First-principles data

Crystal	Space group	Theory	Theoretical maximum gap around the Fermi energy [eV]	Theoretical energy gap between occupied and unoccupied states [eV]
BaPbTi2O6	Amm2	GGA-PBEsol	1.787	1.787
AlAsO$_{4}$ (aluminum orthoarsenate)	No. 65	HSE	3.744	3.744